First-principles data

At the hybrid DFT (HSE06) level, the nitrogen–hydrogen complex (N<sub>i</sub>–H<sub>i</sub>) in alpha-GaN (global-minimum configuration found for each charge state) (remark: not checked against measurements) shows a change in formation energy at a hydrostatic volume change of -1.5% (charge +1, Fermi level at the valence band top) of 267 meV, a change in formation energy at a hydrostatic volume change of +1.5% (charge +1, Fermi level at the valence band top) of -258 meV, a change in formation energy at -2% biaxial strain in the (001) plane (charge +1, Fermi level at the valence band top) of 617 meV, a change in formation energy at +2% biaxial strain in the (001) plane (charge +1, Fermi level at the valence band top) of -462 meV, a change in formation energy at -1% strain under uniaxial stress along [100] in the most favourable orientation (charge +1, Fermi level at the valence band top) of 81 meV and a change in formation energy at +1% strain under uniaxial stress along [100] in the most favourable orientation (charge +1, Fermi level at the valence band top) of -111 meV.
According to hybrid DFT (HSE06), the vacancy–nitrogen complex (Vac<sub>C</sub>–N<sub>C</sub>) in 3C-SiC (F-43m, #216) (global-minimum configuration found for each charge state) (remark: not checked against measurements) has a change in formation energy at a hydrostatic volume change of -1.5% (charge +1, Fermi level at the valence band top) of -120 meV, a change in formation energy at a hydrostatic volume change of +1.5% (charge +1, Fermi level at the valence band top) of 106 meV, a change in formation energy at -2% biaxial strain in the (001) plane in the most favourable orientation (charge +1, Fermi level at the valence band top) of -711 meV, a change in formation energy at +2% biaxial strain in the (001) plane in the most favourable orientation (charge +1, Fermi level at the valence band top) of 78 meV, a change in formation energy at -1% strain under uniaxial stress along [110] in the most favourable orientation (charge +1, Fermi level at the valence band top) of -136 meV and a change in formation energy at +1% strain under uniaxial stress along [110] in the most favourable orientation (charge +1, Fermi level at the valence band top) of 2 meV.
According to hybrid DFT (HSE06), the nitrogen–hydrogen complex (N<sub>i</sub>–H<sub>i</sub>) in baddeleyite-type HfO<sub>2</sub> (global-minimum configuration found for each charge state) (remark: not checked against measurements) has a change in formation energy at a hydrostatic volume change of -1.5% (charge +2, Fermi level at the valence band top) of 90 meV, a change in formation energy at a hydrostatic volume change of +1.5% (charge +2, Fermi level at the valence band top) of -118 meV, a change in formation energy at -2% biaxial strain in the (001) plane (charge +2, Fermi level at the valence band top) of 199 meV, a change in formation energy at +2% biaxial strain in the (001) plane (charge +2, Fermi level at the valence band top) of -249 meV, a change in formation energy at -1% strain under uniaxial stress along [100] (charge +2, Fermi level at the valence band top) of -2 meV and a change in formation energy at +1% strain under uniaxial stress along [100] (charge +2, Fermi level at the valence band top) of -4 meV.
According to hybrid DFT (HSE06), the nitrogen–fluorine complex (N<sub>O</sub>–F<sub>O</sub>) in monoclinic Ga<sub>2</sub>O<sub>3</sub> (global-minimum configuration found for each charge state) (remark: not checked against measurements) has a change in formation energy at a hydrostatic volume change of -1.5% (charge 0) of 75 meV, a change in formation energy at a hydrostatic volume change of +1.5% (charge 0) of -75 meV, a change in formation energy at -2% biaxial strain in the (001) plane (charge 0) of 159 meV, a change in formation energy at +2% biaxial strain in the (001) plane (charge 0) of -152 meV, a change in formation energy at -1% strain under uniaxial stress along [100] (charge 0) of 22 meV and a change in formation energy at +1% strain under uniaxial stress along [100] (charge 0) of -22 meV.
At the hybrid DFT (HSE06) level, the nitrogen–carbon complex (N<sub>Si</sub>–C<sub>Si</sub>) in diamond cubic Si (global-minimum configuration found for each charge state) shows a change in formation energy at a hydrostatic volume change of -1.5% (charge -1, Fermi level at the valence band top) of -357 meV, a change in formation energy at a hydrostatic volume change of +1.5% (charge -1, Fermi level at the valence band top) of 340 meV, a change in formation energy at -2% biaxial strain in the (001) plane in the most favourable orientation (charge -1, Fermi level at the valence band top) of -724 meV, a change in formation energy at +2% biaxial strain in the (001) plane in the most favourable orientation (charge -1, Fermi level at the valence band top) of 374 meV, a change in formation energy at -1% strain under uniaxial stress along [110] in the most favourable orientation (charge -1, Fermi level at the valence band top) of -318 meV and a change in formation energy at +1% strain under uniaxial stress along [110] in the most favourable orientation (charge -1, Fermi level at the valence band top) of -13 meV.
At the hybrid DFT (HSE06) level, Ti on In's site in zinc-blende InP (F-43m) (in its lowest form at each charge) shows a change in formation energy at a hydrostatic volume change of -1.5% (charge +1, Fermi level at the valence band top) of -43 meV, a change in formation energy at a hydrostatic volume change of +1.5% (charge +1, Fermi level at the valence band top) of 42 meV, a change in formation energy at -2% biaxial strain in the (001) plane in the most favourable orientation (charge +1, Fermi level at the valence band top) of 7 meV, a change in formation energy at +2% biaxial strain in the (001) plane in the most favourable orientation (charge +1, Fermi level at the valence band top) of 168 meV, a change in formation energy at -1% strain under uniaxial stress along [110] in the most favourable orientation (charge +1, Fermi level at the valence band top) of 36 meV and a change in formation energy at +1% strain under uniaxial stress along [110] in the most favourable orientation (charge +1, Fermi level at the valence band top) of 43 meV.
According to hybrid DFT (HSE06), a phosphorus substitutional on nitrogen in wurtzite AlN (global-minimum configuration found for each charge state) (remark: not checked against measurements) has a change in formation energy at a hydrostatic volume change of -1.5% (charge +1, Fermi level at the valence band top) of 285 meV, a change in formation energy at a hydrostatic volume change of +1.5% (charge +1, Fermi level at the valence band top) of -278 meV, a change in formation energy at -2% biaxial strain in the (001) plane (charge +1, Fermi level at the valence band top) of 589 meV, a change in formation energy at +2% biaxial strain in the (001) plane (charge +1, Fermi level at the valence band top) of -545 meV, a change in formation energy at -1% strain under uniaxial stress along [100] in the most favourable orientation (charge +1, Fermi level at the valence band top) of 96 meV and a change in formation energy at +1% strain under uniaxial stress along [100] in the most favourable orientation (charge +1, Fermi level at the valence band top) of -98 meV.
At the hybrid DFT (HSE06) level, an interstitial potassium atom in α-quartz SiO<sub>2</sub> (P3<sub>2</sub>21, #154) (global-minimum configuration found for each charge state) (remark: depends on the cell's size; not checked against measurements) shows a change in formation energy at a hydrostatic volume change of -1.5% (charge +1, Fermi level at the valence band top) of 91 meV, a change in formation energy at a hydrostatic volume change of +1.5% (charge +1, Fermi level at the valence band top) of -77 meV, a change in formation energy at -2% biaxial strain in the (001) plane (charge +1, Fermi level at the valence band top) of 286 meV, a change in formation energy at +2% biaxial strain in the (001) plane (charge +1, Fermi level at the valence band top) of -202 meV, a change in formation energy at -1% strain under uniaxial stress along [100] in the most favourable orientation (charge +1, Fermi level at the valence band top) of 33 meV and a change in formation energy at +1% strain under uniaxial stress along [100] in the most favourable orientation (charge +1, Fermi level at the valence band top) of -60 meV.
At the hybrid DFT (HSE06) level, the vacancy–aluminum complex (Vac<sub>O</sub>–Al<sub>Zr</sub>) in monoclinic ZrO<sub>2</sub> (P2<sub>1</sub>/c, #14) (global-minimum configuration found for each charge state) (remark: not checked against measurements) shows a change in formation energy at a hydrostatic volume change of -1.5% (charge -1, Fermi level at the valence band top) of -85 meV, a change in formation energy at a hydrostatic volume change of +1.5% (charge -1, Fermi level at the valence band top) of 92 meV, a change in formation energy at -2% biaxial strain in the (001) plane (charge -1, Fermi level at the valence band top) of -261 meV, a change in formation energy at +2% biaxial strain in the (001) plane (charge -1, Fermi level at the valence band top) of 148 meV, a change in formation energy at -1% strain under uniaxial stress along [100] (charge -1, Fermi level at the valence band top) of 15 meV and a change in formation energy at +1% strain under uniaxial stress along [100] (charge -1, Fermi level at the valence band top) of -15 meV.
According to DFT-PBEsol, manganese on a lattice site in alpha-Ti (P6<sub>3</sub>/mmc, #194) (remark: this method missed its lab check) has a change in formation energy at a hydrostatic volume change of -1.5% of -57 meV, a change in formation energy at a hydrostatic volume change of +1.5% of 54 meV, a change in formation energy at -2% biaxial strain in the (001) plane of -92 meV, a change in formation energy at +2% biaxial strain in the (001) plane of 65 meV, a change in formation energy at -1% strain under uniaxial stress along [100] of -13 meV and a change in formation energy at +1% strain under uniaxial stress along [100] of 10 meV.
At the hybrid DFT (HSE06) level, the oxygen–fluorine complex (O<sub>N</sub>–F<sub>O</sub>) in Si<sub>2</sub>N<sub>2</sub>O (Cmc2<sub>1</sub>, #36) (global-minimum configuration found for each charge state) (remark: not checked against measurements) shows a change in formation energy at a hydrostatic volume change of -1.5% (charge -2, Fermi level at the valence band top) of 75 meV, a change in formation energy at a hydrostatic volume change of +1.5% (charge -2, Fermi level at the valence band top) of -56 meV, a change in formation energy at -2% biaxial strain in the (001) plane (charge -2, Fermi level at the valence band top) of -23 meV, a change in formation energy at +2% biaxial strain in the (001) plane (charge -2, Fermi level at the valence band top) of 30 meV, a change in formation energy at -1% strain under uniaxial stress along [100] (charge -2, Fermi level at the valence band top) of 115 meV and a change in formation energy at +1% strain under uniaxial stress along [100] (charge -2, Fermi level at the valence band top) of -127 meV.
According to hybrid DFT (HSE06), the oxygen–silicon complex (O<sub>i</sub>–Si<sub>Al</sub>) in corundum (Al<sub>2</sub>O<sub>3</sub>) (global-minimum configuration found for each charge state) (remark: not checked against measurements) has a change in formation energy at a hydrostatic volume change of -1.5% (charge +1, Fermi level at the valence band top) of 188 meV, a change in formation energy at a hydrostatic volume change of +1.5% (charge +1, Fermi level at the valence band top) of -182 meV, a change in formation energy at -2% biaxial strain in the (001) plane (charge +1, Fermi level at the valence band top) of 569 meV, a change in formation energy at +2% biaxial strain in the (001) plane (charge +1, Fermi level at the valence band top) of -312 meV, a change in formation energy at -1% strain under uniaxial stress along [100] in the most favourable orientation (charge +1, Fermi level at the valence band top) of 33 meV and a change in formation energy at +1% strain under uniaxial stress along [100] in the most favourable orientation (charge +1, Fermi level at the valence band top) of -133 meV.